When ZrRhGa4 (Cmcm) is calculated with r2SCAN, the volume per atom is 16.6 Å³/atom.